First-principles data

When MgAs4 in P2_1/c, monoclinic is calculated with PBEsol, the ΔE_f is -0.19 eV atom⁻¹. Experimentally, MgAs4 (P41212) has a formation enthalpy of -126 kJ/mol, or -0.261 eV/atom (298 K).
We ran r2SCAN+rVV10 on LuHBr2 in P6_3/mmc, hexagonal and found that its ΔE_f is -1.83 eV atom⁻¹.
We ran optB88-vdW on MoSn2S6 in R-3, rhombohedral (remark: doubtful: it includes the strain energy of another functional's geometry) and found that its ΔE_f is -0.58 eV atom⁻¹.
We ran r2SCAN on CsSnCl3 in I4/mcm and found that its ΔE_f is -1.64 eV atom⁻¹.
When SrPbBr4 in P4/mmm is calculated with PET-OMAD-S (machine-learned potential), the ΔE_f is -1.64 eV atom⁻¹.
When Al3GaSb3P in R3m, rhombohedral is calculated with r2SCAN, the ΔE_f is -0.31 eV atom⁻¹.
When Sc2Pt3Zn in P-3m1, trigonal is calculated with r2SCAN, the ΔE_f is -1.10 eV atom⁻¹.
We ran r2SCAN+D3(BJ) on Bi4As2S3 in P-3m1 and found that its ΔE_f is -0.25 eV atom⁻¹.
We ran LAK on TiAgZnSn in P4mm and found that its ΔE_f is 0.02 eV atom⁻¹.
When InZrPd2 in P4/mmm, tetragonal is calculated with r2SCAN (remark: doubtful: it includes the strain energy of another functional's geometry), the ΔE_f is -0.66 eV atom⁻¹.
When CdMg3STe3 in R3m is calculated with PET-MAD-S 1.6 (machine-learned potential), the ΔE_f is -1.06 eV atom⁻¹.
When Ta4GeSi7 in P4mm, tetragonal is calculated with rev-vdW-DF2, the ΔE_f is -0.35 eV atom⁻¹.
We ran r2SCAN on ZnHg5S2Te4 in P3m1, trigonal and found that its ΔE_f is -0.23 eV atom⁻¹.
We ran r2SCAN on Au2HgCl2Br2 in C2, monoclinic and found that its ΔE_f is -0.41 eV atom⁻¹.
We ran r2SCAN+D3(BJ)-ATM on CsKAuP in P2_1/m, monoclinic and found that its ΔE_f is -0.58 eV atom⁻¹.
We ran HSE06 on Al5As3Bi2 in R3m, rhombohedral and found that its ΔE_f is -0.32 eV atom⁻¹.